amorphous SiO₂ film surface with an areal OH density of 4.1/nm², reaction O-H* + Hf(NMe2)4 → O-Hf(NMe2)3* + HNMe2 (Hf(NMe2)4 = tetrakis(dimethylamido)hafnium) at a full inhibitor layer of tris(dimethylamino)(methyl)silane (bound by SiMe(NMe2)3 + H* → SiC5H15N2* + C2H7N; 1.4 per nm²), less one molecule per cell,, 1.45 nm² supercell, gas pressure 10 Pa
functional: transition-state theory on rev-vdW-DF2//r2SCAN+rVV10
remark: not checked against measurements; an upper limit; one patch of a glass that a learned potential made; other bonds change too; the slab has a lower form; with estimated vibrations
−kB d ln k_des/d(1/T) of the gaseous product at 250 °C: 0.49 eV
log10[k_des(product) (s⁻¹)] at 250 °C: 12.1